Computed values

[RPBE] diffusion of the interstitial O along the Σ11 (113)[1-10] symmetric tilt grain boundary in L12 Al3Sc (remark: not checked against measurements): segregation energy of the defect from the Al3Sc lattice interior (negative = trapped at the boundary) = -0.99 eV
[LAK on r²SCAN geometries] amorphous InGaZnO4, Ga atom (bonded to 4 O; 3.89 Å from the defect) at an O vacancy with one H 4.1 Å away (charge -1; as H on metal; the missing O was bonded to 2 Ga and 1 Zn; the metals nearest to the vacant site are In at 2.0 Å, In at 2.1 Å, In at 2.4 Å, Ga at 2.8 Å and Ga at 3.5 Å) (remark: such values missed their lab check; a learned potential made the glass; it may ionize in a larger cell; metals trap two of the electrons, and in HSE06 such forms are almost never as stable as charge +1): NQCC C_Q for Ga-71 = -26.0 MHz
[r2SCAN] CoSi2 [Fm-3m], In on Si's site, rich limits set by the pure elements or spontaneous vacancies, ignoring other compounds (remark: not checked against measurements; may not be converged with the cell's size): defect formation energy of dissolved In, Co-rich chemical potentials, bulk In reference = 1.54 eV, defect formation energy of dissolved In, Si-rich chemical potentials, bulk In reference = 2.15 eV
[transition-state theory on PBEsol with r²SCAN+rVV10's prefactor] single Co adatom on the Mg(0001) surface (remark: the same calculation in r2SCAN+rVV10 missed its lab check on barriers; the prefactor is assumed, and may be tenfold off): exchange rate per path with a surface atom at 25 °C = 1.9e+10 s⁻¹, exchange rate per path with a surface atom at 100 °C = 5e+10 s⁻¹